[DFT (PBEsol)] L12 VPt3, under an applied pressure of 3 GPa (remark: doubtful): mean Fermi velocity = 2.530 10⁵ m/s
[r2SCAN meta-GGA] Mn-Pt-Pd compound MnPtPd2 (space group P4/mmm) (remark: doubtful): mean Fermi velocity = 3.913 10⁵ m/s
[DFT (PBEsol)] NiPd2Fe (space group P4/mmm), -1% biaxial strain in the (001) plane (remark: doubtful): mean Fermi velocity = 2.825 10⁵ m/s
[AM05] B2 PdCu (space group Pm-3m): mean Fermi velocity = 3.035 10⁵ m/s
[DFT-LDA] titanium(IV) selenide (space group R-3m), (0001)-plane biaxial strain: +1.6%: mean Fermi velocity = 3.340 10⁵ m/s
[BEEF-vdW] AgCu (space group P4/mmm), -2% uniaxial strain along [100] (remark: doubtful): mean Fermi velocity = 11.58 10⁵ m/s
[r2SCAN meta-GGA] BaSrRhGe (barium strontium rhodium germanide) (space group R3m) (remark: doubtful): mean Fermi velocity = 2.358 10⁵ m/s
[TM] Pt-Cu compound PtCu3 (space group Pm-3m), (110)-plane biaxial strain: -1% (remark: doubtful): mean Fermi velocity = 5.127 10⁵ m/s
[r2SCAN meta-GGA] ScCoC2 (scandium cobalt carbide) (space group Amm2) (remark: doubtful): mean Fermi velocity = 2.516 10⁵ m/s
[r2SCAN meta-GGA] Ti-Sn compound Ti3Sn (space group Pm-3m), (110)-plane biaxial strain: -1.2% (remark: doubtful): mean Fermi velocity = 1.912 10⁵ m/s
[HSE06 hybrid DFT] CV2 (space group P-3m1): mean Fermi velocity = 2.788 10⁵ m/s
[WC] Mg-Ag-Sn compound MgAg2Sn (space group P4/mmm) (remark: doubtful): mean Fermi velocity = 10.21 10⁵ m/s